Calculated properties

DFT-HSE06 run on HgZn2Te3 (I-4m2), (100) surface, 8.8 Å film finished: computed smallest direct gap = 1.968 eV
DFT-HSE06 run on Y6RuSb2 (P-62m), neutral Y vacancy (11-fold site), 27-atom cell finished: density of states within about 0.4 eV of the Fermi level = 0.661 states/eV per atom
PET-OMat-S (machine-learned potential) run on monoclinic Ba-Zn-In compound BaZnIn (C2/m) (remark: doubtful: it relaxed to a cell whose proportions differ from the given one's by over 8%) finished: lowest optical phonon at the zone centre (negative if imaginary) = 42.08 cm⁻¹
r2SCAN+D3(BJ)-ATM run on LaHI2, neutral V_H in a sheet, calculated in a cell of 64 atoms finished: net spin moment of the cell = 1 μB, largest spin moment on one atom = 0.075 μB
vdW-DF-cx run on TiNb (P4/mmm), (110) surface, 7.2 Å film finished: work function = 4.8 eV
DFT-r2SCAN run on Ta2W9Mo (I4/mmm), neutral W vacancy (site 1 of 4), 24-atom cell finished: mean outward shift of the defect site's first shell of neighbours = -0.042 Å, largest shift of a host atom = 0.116 Å
DFT-r2SCAN run on tetragonal NdIr2Ge2 (neodymium iridium germanide) (P4/nmm), (100) slab, slab thickness = 4.2 Å finished: density of states within about 0.2 eV of the Fermi level = 0.766 states/eV per atom, spin polarisation near the Fermi level = 48.19 %, largest spin moment on one atom = 3.318 μB
DFT (LDA) run on LaCo2 (P6/mmm), Lu substituting for La, 1 in 8 finished: density of states within about 0.4 eV of the Fermi level = 1.092 states/eV per atom, spin polarisation near the Fermi level = -48.16 %, net spin moment of the cell = 9.637 μB, largest spin moment on one atom = 0.702 μB